First-principles data

Cl_ad on free-standing ML 2H-WSe2 was studied in r²SCAN+rVV10 (remark: not checked against measurements), where its zero-charge defect formation energy, Cl2 gas reservoir equals 0.33 eV. Within hybrid DFT (HSE06), a freestanding 2H-phase MoS2 monolayer with one S atom replaced by Cl under 2% in-plane biaxial tension (remark: not checked against measurements) is found to have a formation energy for q = 0, chemical potentials from Cl2 gas and α-S of 1.20 eV. Within hybrid DFT (HSE06), Sn_S point defect in suspended monolayer 2H-WS2 (remark: a lower bound, as the guest's own compounds aren't counted; not checked against measurements) is found to have an E_f(q = 0), W-rich, μ_Sn = μ(α-Sn) of 2.13 eV and an E_f(q = 0), S-rich, μ_Sn = μ(α-Sn) of 3.50 eV.